When KPrZr2F12 (R-3m) is calculated with PBE, the mass density is 2.66 g/cm3 and the energy relative to the most stable decomposition products is 22 meV per atom.

When La2MnVO6 (C2/m) is calculated with r2SCAN+rVV10, the mass density is 6.55 g/cm3, the energy relative to the most stable decomposition products is 32 meV per atom and the E_coh is 6.58 eV per atom.

We ran r2SCAN on Zn2TcO4 (P4122) and found that its mean atomic volume is 11.1 Å³ per atom.

We ran LDA on Y2Rh3PtSi4 (Ibam) (compare: mixture) and found that its volume in the local-density approximation is 15.76 Å³ per atom and its energy of formation ΔE_f (DFT-LDA) is -1.176 eV per atom.

When YbI2 (P63mc) is calculated with r2SCAN+rVV10, the mean atomic volume is 39.2 Å³ per atom.

When Tl2BaCa(PO4)2 (P-3m1) is calculated with HSE06, the mean atomic volume is 15.2 Å³ per atom.

When LuBiO3 (R3c) is calculated with DD-r2SCANH with spin-orbit coupling, the computed band-gap energy is 4.26 eV.

When Si2OF6 (R-3) is calculated with r2SCAN, the mean atomic volume is 14.0 Å³ per atom.

When TiVAs2 (P-3m1) (double counting: fixed, kelvin: 600) is calculated with PBEsol+DMFT at 600 K with a fixed double counting, paramagnetic, the DMFT gap in the paramagnetic phase is 0.0 eV, the m*/m_band (DMFT) is 1.9, the γ_DMFT per f.u. is 18.0 mJ/(mol K²), the max. long-lived local moment m_z (DMFT, PM phase) is 0.9 Bohr magnetons and the largest instantaneous local magnetic moment along one axis from DMFT is 2.07 Bohr magnetons.

We ran r2SCAN on BiMn3Te2 (R-3m) and found that its net magnetization is 0.68 μ_B/atom.

We ran r2SCAN+rVV10 on Cu5Be2I9 (P1) and found that its mean atomic volume is 28.2 Å³ per atom.

When AlV(OH)6 (P1) is calculated with PBEsol, the formation energy from the elements is -1.63 eV per atom.

We ran r2SCAN on NiPdSi (P-62m) and found that its net magnetization is 0.00 μ_B/atom.

We ran r2SCAN on Rb3InP2 (Ibam) and found that its mass density is 3.46 g/cm3, its energy relative to the most stable decomposition products is -58 meV per atom and its E_coh is 2.40 eV per atom.

When ZnBe3ReN5 (Cc) is calculated with r2SCAN, the ε_elec from r2SCAN is 7.19.

We ran PBE on BiSeCl (Pnma) and found that its formation energy from the elements is -0.68 eV per atom.

We ran r2SCAN+U on Ni2CoO4 (Pmma) and found that its formation energy from the elements is -1.08 eV per atom.

When VN (R-3m) is calculated with PBE, the net magnetization is 0.00 μ_B/atom.

When Li2SrH4 (Cmmm) is calculated with derived from G0W0 with the Bethe-Salpeter equation (from r2SCAN), the computed absolute offset of the optical energy gap from 3.1 eV is 0.44 eV.

When TlCuBr2 (I-42d) is calculated with r2SCAN+rVV10, the G is 10 GPa and the elastic modulus is 27 GPa.

When Cs2LiCeBr6 (Fm-3m) is calculated with r2SCAN, the net magnetization is 0.10 μ_B/atom.

We ran r2SCAN+U on Li2Ni3Fe2O7 (Cm) and found that its site magnetic moment (max.) is 3.94 Bohr magnetons, its magnetization is 0.00 T and its energy of the lowest non-ferromagnetic order relative to the ferromagnetic state is -119 meV per magnetic atom.

Experiment gives MnS2 (hauerite, Pa-3) a density of 3.46 g/cm³ (specific gravity). When MnS2 (P-4m2) is calculated with PBE, the mass density is 2.73 g/cm3, the E_coh is 3.61 eV per atom and the density of states at the Fermi energy is 0.44 per eV per atom.

When Gd2MgPd2 (P4/mbm) is calculated with r2SCAN, the mean atomic volume is 22.7 Å³ per atom.

When K3Cu2Mn2F12 (C2/m) is calculated with r2SCAN, the formation energy from the elements is -2.66 eV per atom.

When N2S3Cl2 (P1) is calculated with HSE06, the computed E_g (direct) is 2.23 eV.

We ran r2SCAN on Li3Sc3C2Cl4 (P-3m1) and found that its G is 47.4 GPa and its elastic modulus is 116 GPa.

We ran r2SCAN on SrBe(OH)4 (P21) and found that its computed E_g (direct) is 5.43 eV.

We ran HSE06 on Cu2InAlS4 (I-4) and found that its computed band-gap energy is 2.07 eV.

We ran r2SCAN on Zr6RuSn2 (P-3m1) and found that its mass density is 7.46 g/cm3, its energy relative to the most stable decomposition products is 276 meV per atom, its E_coh is 5.48 eV per atom and its density of states at the Fermi energy is 1.06 per eV per atom.

When TiTaC2 (R-3m) is calculated with r2SCAN, the center of gravity of the occupied Ta d-projected DOS is -5.06 eV.

We ran r2SCAN on NaBiMgIrO6 (P21) and found that its site magnetic moment (max.) is 0.94 Bohr magnetons, its magnetization is 0.00 T and its energy of the lowest non-ferromagnetic order relative to the ferromagnetic state is -127 meV per magnetic atom.